According to r2SCAN + SOC, Rb2AgCdCl5 [Cmc21, No. 36] has a VB spin splitting of 110 meV, a valence-band spin-splitting coefficient α of 0.51 eV Å and a conduction-band spin splitting of 0.00 meV.
At the r2SCAN + SOC level, BaGa2O4 [Cc] shows a VB spin splitting of 0.00 meV, a valence-band spin-splitting coefficient α of 0.05 eV Å and a conduction-band spin splitting of 0.00 meV.
At the r2SCAN + SOC level, C12H10CrO6 [P21, No. 4] shows a VB spin splitting of 4 meV and a conduction-band spin splitting of 0.00 meV.
At the r2SCAN + SOC level, PaNBr [R-3m, No. 166] shows a VB spin splitting of 0.00 meV, a valence-band spin-splitting coefficient α of 0.00 eV Å, a conduction-band spin splitting of 0.00 meV and a spin-splitting coefficient α_CB of 0.00 eV Å.
At the r2SCAN + SOC level, ordered FrBr0.25Cl0.75 [Cmmm, No. 65] shows a VB spin splitting of 0.00 meV, a valence-band spin-splitting coefficient α of 0.00 eV Å, a conduction-band spin splitting of 0.00 meV and a spin-splitting coefficient α_CB of 0.00 eV Å.
According to r2SCAN + SOC, potassium tin tribromide (KSnBr3) [Cmcm, No. 63] has a VB spin splitting of 0.00 meV, a valence-band spin-splitting coefficient α of 0.00 eV Å, a conduction-band spin splitting of 0.00 meV and a spin-splitting coefficient α_CB of 0.00 eV Å.
At the r2SCAN + SOC level, C13H10O5 [P-1, No. 2] shows a VB spin splitting of 0.00 meV, a valence-band spin-splitting coefficient α of 0.00 eV Å, a conduction-band spin splitting of 0.00 meV and a spin-splitting coefficient α_CB of 0.00 eV Å.
At the r2SCAN + SOC level, Rb2BiHBr6 [Cm, No. 8] shows a VB spin splitting of 20 meV, a conduction-band spin splitting of 59 meV and a spin-splitting coefficient α_CB of 0.42 eV Å.
According to r2SCAN + SOC, In5As3Se3 [Pmm2, No. 25] has a VB spin splitting of 6 meV, a valence-band spin-splitting coefficient α of 0.27 eV Å and a conduction-band spin splitting of 0.00 meV.
According to r2SCAN + SOC, KAs4O6(N3) [P6/mmm, No. 191] has a VB spin splitting of 0.00 meV, a valence-band spin-splitting coefficient α of 0.00 eV Å, a conduction-band spin splitting of 0.00 meV and a spin-splitting coefficient α_CB of 0.00 eV Å.
At the r2SCAN + SOC level, C4H4O5N [P-1, No. 2] shows a VB spin splitting of 0.00 meV, a valence-band spin-splitting coefficient α of 0.00 eV Å, a conduction-band spin splitting of 0.00 meV and a spin-splitting coefficient α_CB of 0.00 eV Å.
According to r2SCAN + SOC, tritin octafluoride (Sn3F8) [P21/c, No. 14] has a VB spin splitting of 0.00 meV, a valence-band spin-splitting coefficient α of 0.00 eV Å, a conduction-band spin splitting of 0.00 meV and a spin-splitting coefficient α_CB of 0.00 eV Å.